| formula | space group | case | theory | remark | result |
|---|---|---|---|---|---|
| Ta5Mo4Co | - | (110) film, about 9 Å thick, with Ru for the outermost Co | PBEsol | - | density of states within about 0.2 eV of the Fermi level 0.802 states/eV per atom; spin polarisation near the Fermi level -3.20 %; largest spin moment on one atom 0.696 μB |
| rhombohedral Hf$_{3}$S$_{3}$Se$_{2}$Te | No. 146 | two-dimensional (2D) nanosheet, 2 layers thick | LDA | doubtful | electron affinity 5.28 eV |
| tetragonal Co$_{2}$Ni$_{3}$ | No. 139 | - | WC | - | net moment 1.07 μB per atom |
| Sc2VPt9 | P4/mmm | neutral C interstitial, 24-atom cell, from the pure elements | r2SCAN | doubtful: it includes the strain energy of another functional's geometry | defect formation energy 2.49 eV |
| orthorhombic WP$_{2}$(100) surface | No. 36 | d$_{slab}$ = 6.3 Å | r2SCAN | - | surface energy 2.50 J/m² |
| monoclinic Fe$_{3}$Ir$_{8}$(100) surface | No. 12 | d$_{slab}$ = 8.1 Å | PBEsol+SOC | - | density of states within about 0.2 eV of the Fermi level 1.276 states/eV per atom; largest spin moment on one atom 2.710 μB; largest orbital moment on one atom, in size 0.105 μB |
| Mg2C3 | Pnnm | In substituting for Mg, 1 in 16 | HSE06 | - | substitution energy 3.26 eV |
| ZrMnPt2 | I-4m2 | (100) surface, 3.9 Å film | PET-OMat-S (machine-learned potential) | - | surface energy 1.70 J/m² |